formula	system	functional	remark	number of contacts per unit area between film N and electrode Mo atoms [per nm²]	minimum distance between N in the film and Mo in the electrode [Å]	interatomic distance averaged over N(film)···Mo(electrode) contacts [Å]	number of contacts per unit area between film O and electrode Mo atoms [per nm²]	minimum distance between O in the film and Mo in the electrode [Å]	interatomic distance averaged over O(film)···Mo(electrode) contacts [Å]
Mo/o-ZrO2/Mo stack in short circuit ((001)-oriented Pca2_1 film, (110)-oriented metal)	8 cation planes thick, bcc Mo strained to fit the film, abrupt single-domain model, polarization counted from cubic fluorite, with 1/2 O removed and 1/2 N added for each outermost cation at its top interface, polarized toward the top interface, at the interface that the polarization points toward	r2SCAN+rVV10	not checked against measurements; the film reconstructed here	11.3	2.07	2.17	7.5	2.14	2.18